Simulation summary

r2SCAN+rVV10 gives polar orthorhombic ZrO<sub>2</sub> with Te substituting for 12.5% of the cations (stress-free, one quasi-random Zr28Te4O64 cell, uniform polarization reversal through the tetragonal structure) (remark: this method missed its lab check; the tetragonal structure is distorted; real films switch at far lower fields) an intrinsic coercive field for forward switching, from the steepest slope of the energy path of 34.0 MV/cm and an intrinsic switching field from the maximum slope of the energy path, backward of 25.9 MV/cm.
DFT-PBEsol gives polar orthorhombic (Pca21) ZrO2 with Al on 6.25% of the cation sites and Ta on 6.25% of the cation sites (stress-free, one quasi-random Zr28Al2Ta2O64 cell, uniform polarization reversal with oxygen crossing the cation planes, through Pbcm) (remark: the same calculation in r2SCAN+rVV10 missed its lab check; real films switch at far lower fields) an intrinsic coercive field for forward switching, from the steepest slope of the energy path of 14.0 MV/cm and an intrinsic switching field from the maximum slope of the energy path, backward of 14.4 MV/cm.
DFT-r2SCAN gives wurtzite ZnO with Mg on 25% of the cation sites, with the dopants confined to every second basal plane (stress-free, Zn36Mg12O48 cell, uniform polarization reversal through the layered hexagonal structure) (remark: the same calculation in r2SCAN+rVV10 missed its lab check; real films switch at far lower fields) an intrinsic coercive field for forward switching, from the steepest slope of the energy path of 15.2 MV/cm and an intrinsic switching field from the maximum slope of the energy path, backward of 15.2 MV/cm.
DFT-r2SCAN predicts that polar orthorhombic (Pca21) ZrO2 with Y on 6.25% of the cation sites and compensating vacancies on 1.56% of the O sites ((001) film at -3% biaxial strain, one quasi-random Zr30Y2O63 cell, uniform polarization reversal with the polar and spacer layers swapping roles) (remark: the same calculation in r2SCAN+rVV10 missed its lab check; real films switch at far lower fields) has an intrinsic coercive field for forward switching, from the steepest slope of the energy path of 8.6 MV/cm and an intrinsic switching field from the maximum slope of the energy path, backward of 6.4 MV/cm.